Compound & Method & Remark & Migration barrier of the Ta interstitial or interstitialcy (along [-12-1-3]) [eV] & Migration barrier of the Ta interstitial or interstitialcy (in the plane, perpendicular to [-12-1-3]) [eV] \\
\hline
Ta diffusion along the (21-31) twin boundary in hcp Ru & r²SCAN & this method missed its lab check; may depend on the cell's width & 1.82 & 1.82 \\